r2SCAN with HSE06 band edges run on 6H-SiC(000-1) with a NbNi3 overlayer (remark: this method failed its lab check) finished: electron barrier = 1.09 eV, hole barrier = 1.82 eV
r2SCAN run on crystalline ZrN electrode on a-HfSiO4 (remark: a learned potential made the glass; this method failed its lab check) finished: effective work function = 3.651 eV